First-principles data

Calculations on the Σ3 (111) symmetric tilt grain boundary about the [1-10] axis in CsCl-type NiAl, with an interstitial C (1.76 solutes per nm² of boundary) with DFT-r2SCAN yield a shortest C–Ni interatomic distance of 1.84 Å, a shortest C–Al interatomic distance of 2.05 Å, a net atomic charge of the C solute from Bader analysis of -2.30 e and an expansion normal to the boundary relative to the clean boundary of 0.07 Å. With DFT-r2SCAN, we obtain for diffusion of interstitial C in AlNi3 (space group Pm-3m, #221) (highest saddle point along the three-dimensional migration path, C adjacent to 4 Ni and 2 Al) (remark: run without spin, though r2SCAN would give the crystal moments) a minimum C-Ni distance of 1.72 Å, a minimum C-Al distance of 2.15 Å, a distance from C to the nearest ideal Ni lattice site of 1.28 Å and a jump length λ of the carbon atom of 2.49 Å. With DFT-r2SCAN, we obtain for C trapped at a vacancy of Ni in Ni2Si (space group Pnma) (the lowest of the inequivalent Ni sites, C next to 3 Ni and 3 Si) a minimum C-Ni distance of 1.93 Å, a minimum C-Si distance of 1.94 Å and a C–vacancy distance (vacancy on the nearest ideal Ni site) of 1.15 Å.